amorphous InGaZnO4, Ga atom (bonded to 6 O; 3.02 Å from the defect) at interstitial H (charge -1; as H on metal; nearest metals Ga at 1.6 Å, Ga at 2.6 Å, In at 2.7 Å, Zn at 2.9 Å and Ga at 3.0 Å) / r²SCAN (remark: such values missed their lab check; a learned potential made the glass; usually not the lowest form at this charge; the sign means little, as η is near 1) / C_Q (e²qQ/h) of ⁷¹Ga: 8.8 MHz / quadrupolar asymmetry parameter η_Q: 0.92
amorphous In-Ga mixed oxide with a molar In-to-Ga ratio of 1:2, Ga atom (bonded to 4 O at 1.82 to 1.89 Å), pristine, quenched model 1 / r²SCAN (remark: such values missed their lab check; a learned potential made the glass; the sign means little, as η is near 1) / C_Q (e²qQ/h) of ⁷¹Ga: -17.1 MHz / quadrupolar asymmetry parameter η_Q: 0.97
amorphous Ga2O3, Ga atom (bonded to 5 O at 1.82 to 2.23 Å), defect-free, quenched sample 3 / HSE06 on r2SCAN geometries (remark: such values missed their lab check; a learned potential made the glass) / C_Q (e²qQ/h) of ⁷¹Ga: -21.2 MHz
amorphous In-Ga-Zn oxide (In:Ga:Zn = 1:3:2), Ga atom (bonded to 5 O; to 4 O without the defect; 3.05 Å from the defect) at interstitial H (charge -1; as a hydroxyl; nearest metals Ga at 2.4 Å, Ga at 2.4 Å, In at 2.6 Å, In at 2.6 Å and Ga at 3.0 Å) / r²SCAN (remark: such values missed their lab check; a learned potential made the glass; it may ionize in a larger cell; metals trap two of the electrons, and in HSE06 such forms are almost never as stable as charge +1) / C_Q (e²qQ/h) of ⁷¹Ga: 21.6 MHz / quadrupolar asymmetry parameter η_Q: 0.85
amorphous In-Ga mixed oxide with a molar In-to-Ga ratio of 1:1, Ga atom (bonded to 4 O at 1.81 to 1.97 Å), pristine, quenched model 3 / r2SCAN with semicore states (remark: such values missed their lab check; a learned potential made the glass) / C_Q (e²qQ/h) of ⁷¹Ga: 32.4 MHz
amorphous mixed oxide of indium, gallium and zinc in the atomic proportions 5:1:6, Ga atom (bonded to 4 O; 3.99 Å from the defect) at an O vacancy (charge 0; the missing O was bonded to 2 In and 1 Ga; nearest metals Ga at 1.5 Å, In at 1.8 Å, Zn at 3.2 Å, In at 3.3 Å and Zn at 3.4 Å) / HSE06 on r2SCAN geometries (remark: such values missed their lab check; a learned potential made the glass; includes a lasting rearrangement of the glass; the sign means little, as η is near 1) / C_Q (e²qQ/h) of ⁷¹Ga: -13.0 MHz
amorphous In-Ga mixed oxide with a molar In-to-Ga ratio of 1:5, Ga atom (bonded to 5 O; 3.67 Å from the defect) at an O vacancy (charge 0; the missing O was bonded to 1 In and 3 Ga; nearest metals Ga at 1.3 Å, In at 2.2 Å, Ga at 2.4 Å, Ga at 3.0 Å and In at 3.5 Å) / LAK on r2SCAN geometries (remark: such values missed their lab check; a learned potential made the glass) / C_Q (e²qQ/h) of ⁷¹Ga: -20.0 MHz
amorphous mixed oxide of indium, gallium and zinc in the atomic proportions 2:3:1, Ga atom (bonded to 4 O; 3.93 Å from the defect) at an O vacancy (charge +2; the missing O was bonded to 1 In, 2 Ga and 1 Zn; nearest metals Ga at 1.9 Å, Ga at 2.2 Å, Zn at 2.3 Å, In at 2.7 Å and Ga at 3.0 Å) / HSE06 on r2SCAN geometries (remark: such values missed their lab check; a learned potential made the glass) / C_Q (e²qQ/h) of ⁷¹Ga: 14.2 MHz
amorphous Ga-Zn mixed oxide with a molar Ga-to-Zn ratio of 5:1, Ga atom (neighbours O at 1.84, 1.84 and 1.85 Å; H at 1.57 Å; nearest metal Ga at 3.08 Å; 1.57 Å from the defect) at interstitial H (charge -1; as H on metal; nearest metals Ga at 1.6 Å, Ga at 2.1 Å, Ga at 3.0 Å, Ga at 3.1 Å and Zn at 3.3 Å) / LAK on r2SCAN geometries (remark: such values missed their lab check; a learned potential made the glass; usually not the lowest form at this charge; includes a lasting rearrangement of the glass) / C_Q (e²qQ/h) of ⁷¹Ga: -13.1 MHz / quadrupolar asymmetry parameter η_Q: 0.80
amorphous mixed oxide of indium, gallium and zinc in the atomic proportions 3:2:1, Ga atom (bonded to 4 O; to 5 O without the defect; 2.28 Å from the defect) at an O vacancy holding one H (charge +1; as H on metal; the missing O was bonded to 2 In and 2 Ga; nearest metals In at 2.0 Å, Ga at 2.3 Å, In at 2.3 Å, Ga at 2.4 Å and In at 2.9 Å) / LAK on r2SCAN geometries (remark: such values missed their lab check; a learned potential made the glass) / C_Q (e²qQ/h) of ⁷¹Ga: -17.0 MHz
amorphous Ga-Zn oxide (Ga:Zn = 2:1), Ga atom (bonded to 4 O; 3.25 Å from the defect) at interstitial H (charge -1; as H on metal; nearest metals Ga at 1.7 Å, Ga at 1.8 Å, Ga at 3.2 Å, Ga at 3.3 Å and Ga at 3.6 Å) / LAK on r2SCAN geometries (remark: such values missed their lab check; a learned potential made the glass; usually not the lowest form at this charge; includes a lasting rearrangement of the glass) / C_Q (e²qQ/h) of ⁷¹Ga: 23.7 MHz
amorphous In-Ga-Zn oxide (In:Ga:Zn = 2:2:1), Ga atom (bonded to 4 O at 1.81 to 1.89 Å), defect-free, quenched sample 5 / LAK on r2SCAN geometries (remark: such values missed their lab check; a learned potential made the glass) / C_Q (e²qQ/h) of ⁷¹Ga: 6.9 MHz
amorphous In-Ga mixed oxide with a molar In-to-Ga ratio of 2:1, Ga atom (bonded to 6 O at 1.94 to 2.11 Å), pristine, quenched model 2 / r2SCAN with semicore states (remark: such values missed their lab check; a learned potential made the glass) / C_Q (e²qQ/h) of ⁷¹Ga: 18.4 MHz
amorphous mixed oxide of indium, gallium and zinc in the atomic proportions 3:1:2, Ga atom (bonded to 4 O; 3.70 Å from the defect) at an O vacancy holding one H (charge -1; as H on metal; the missing O was bonded to 2 In, 1 Ga and 1 Zn; nearest metals Ga at 1.9 Å, Zn at 1.9 Å, In at 2.1 Å, In at 2.3 Å and In at 3.7 Å) / HSE06 on r2SCAN geometries (remark: such values missed their lab check; a learned potential made the glass; metals trap two of the electrons, and in HSE06 such forms are almost never as stable as charge +1) / C_Q (e²qQ/h) of ⁷¹Ga: 24.0 MHz
amorphous mixed oxide of indium, gallium and zinc in the atomic proportions 1:1:2, Ga atom (bonded to 6 O; to 5 O without the defect; 3.96 Å from the defect) at interstitial H (charge -1; as H on metal; nearest metals Zn at 1.7 Å, Zn at 1.7 Å, Ga at 2.5 Å, Zn at 3.0 Å and Ga at 3.2 Å) / LAK on r2SCAN geometries (remark: such values missed their lab check; a learned potential made the glass; usually not the lowest form at this charge) / C_Q (e²qQ/h) of ⁷¹Ga: 10.7 MHz
amorphous mixed oxide of indium, gallium and zinc in the atomic proportions 1:2:1, Ga atom (bonded to 4 O; 3.01 Å from the defect) at interstitial H (charge -1; as H on metal; nearest metals Ga at 1.5 Å, Ga at 2.7 Å, In at 2.8 Å, Ga at 3.0 Å and Ga at 3.0 Å) / r²SCAN (remark: such values missed their lab check; a learned potential made the glass; usually not the lowest form at this charge; includes a lasting rearrangement of the glass) / C_Q (e²qQ/h) of ⁷¹Ga: -10.7 MHz / quadrupolar asymmetry parameter η_Q: 0.57
amorphous mixed oxide of indium, gallium and zinc in the atomic proportions 1:3:6, Ga atom (bonded to 4 O; 3.89 Å from the defect) at interstitial H (charge -1; as H on metal; nearest metals Zn at 1.6 Å, Zn at 1.7 Å, Ga at 2.3 Å, Zn at 2.9 Å and Zn at 3.0 Å) / HSE06 on r2SCAN geometries (remark: such values missed their lab check; a learned potential made the glass; usually not the lowest form at this charge; the sign means little, as η is near 1) / C_Q (e²qQ/h) of ⁷¹Ga: -23.2 MHz
amorphous mixed oxide of indium, gallium and zinc in the atomic proportions 2:1:1, Ga atom (bonded to 4 O; 3.85 Å from the defect) at an O vacancy holding one H (charge -1; as H on metal; the missing O was bonded to 1 In, 1 Ga and 1 Zn; nearest metals In at 2.2 Å, In at 2.6 Å, Ga at 3.3 Å, Zn at 3.6 Å and Ga at 3.8 Å) / LAK on r2SCAN geometries (remark: such values missed their lab check; a learned potential made the glass; it may ionize in a larger cell; metals trap two of the electrons, and in HSE06 such forms are almost never as stable as charge +1; includes a lasting rearrangement of the glass) / C_Q (e²qQ/h) of ⁷¹Ga: 10.2 MHz